First-principles data

According to PBEsol, S segregated at the Σ5 (210)[001] symmetric tilt grain boundary in fcc Ir (solute coverage of one atom per 0.83 nm²) (remark: the same calculation in r2SCAN missed its lab check) has a segregation energy at the most stable site, relative to a substitutional site in bulk Ir (negative = favorable segregation) of -1.91 eV.